Calculated properties

NiAs-type IrSn by HSE06 hybrid DFT (remark: not checked against measurements) => spin-summed Fermi surface area 26.9 Å⁻², Fermi velocity averaged over the Fermi surface 10.9 ×10⁵ m/s, DOS at EF 0.313 states/(eV atom)
Si, As_Si–Te_Si complex, charge +1, atom: Si with 3 Si at 2.33 to 2.35 Å and 1 Te at 2.59 Å, 2.6 Å from the defect by PBEsol ΔSCF on r2SCAN geometries (remark: such values missed their lab check; one k-point can split like atoms by about 0.3 eV; the frozen core may make Si's shifts 10 to 20% too large) => ΔBE(Si 2p) vs. defect-free bulk 0.73 eV
the aqueous cleavage of the Ga-N bond of Ga(OH)2(H2O)-NHGa(OH)2(H2O) (a cluster model of GaN) by HBr, 3 further explicit waters, etchant at 1 mol/L, its parts already together, a path on which the metal first binds the new group by ωB97M-V/C-PCM//B3LYP-D4 (remark: this method missed its lab check; the change with temperature is unreliable; the metal has fewer neighbors than in many solids, so may react far more easily than its film; the metal may hold too few waters; ωB97M-V's barriers on metals are below measured ones; forms with a further bridge, which can be much lower, were left out) => log₁₀(k_TST/s⁻¹) per bond (80 °C, [preassociated etchant] = 1 M) 6.6
W in Im-3m, cubic, isolated 0.9 nm thick (110) slab, d = 4 ML, current parallel to [1-1-1], T = 300 K by PBEsol + non-self-consistent spin-orbit coupling on rescaled r2SCAN geometries (remark: not checked against measurements) => ballistic conductance per unit width at E − EF = -0.2 eV 14.7 G₀/nm, ballistic conductance per unit width at E − EF = -0.1 eV 14.9 G₀/nm, ballistic conductance per unit width at E − EF = +0.1 eV 15.9 G₀/nm, ballistic conductance per unit width at E − EF = +0.2 eV 15.7 G₀/nm